the second intermediate in the aqueous cleavage of the Si-Si bond of Si(OH)F-Si on an edge of a ten-atom cage cut from silicon and capped with H, as on a (100) face (a cluster model of silicon) by HF2⁻ (3 further explicit waters, etchant at 1 mol/L, associative path; at this point: with the bond broken and a new group on the center) was studied in ωB97M-V/SMD//B3LYP-D4, where its net atomic charge of the silicon centre from intrinsic atomic orbitals equals 1.65 e and its q_IAO(leaving Si) equals -0.38 e.

Within ωB97M-V/SMD//B3LYP-D4, the second transition state in the aqueous cleavage of the Si-Si bond of Si(SiH3)3-SiH3 (a cluster model of silicon) by water (3 further explicit waters, in pure water, direct path with no adduct; at this point: 2 H transfers) is found to have a net atomic charge of the silicon centre from intrinsic atomic orbitals of 0.48 e and a q_IAO(leaving Si) of -0.08 e.

the intermediate in the aqueous cleavage of the Si-C bond of Si(OH)3-CH2SiH3 (a cluster model of SiC or SiCO) by HF (2 further explicit waters, etchant at 1 mol/L, dissociative path; at this point: with the bond broken and nothing in its place) was studied in ωB97M-V/SMD//B3LYP-D4, where its net atomic charge of the silicon centre from intrinsic atomic orbitals equals 1.89 e and its q_IAO(leaving C) equals -0.89 e.

Within ωB97M-V/SMD//B3LYP-D4, the eighth transition state in the aqueous cleavage of the Si-N bond of Si(NH2)F2-NHSiH3 (a cluster model of silicon nitride) by water (helped by H3PO4) (3 further explicit waters, etchant at 1 mol/L, associative path; at this point: Si-N breaks) is found to have a net atomic charge of the silicon centre from intrinsic atomic orbitals of 1.95 e and a q_IAO(leaving N) of -1.03 e.